r2SCAN+rVV10 predicts that Mo-substitutional Sn in freestanding ML 2H-MoS2 (remark: not checked against measurements) has a formation energy when neutral (from α-Sn and bcc Mo) of 5.26 eV.
r2SCAN+rVV10 gives W-substitutional Bi in freestanding ML 2H-WSe2 (remark: not checked against measurements) a formation energy when neutral (from solid Bi and bcc W) of 5.01 eV.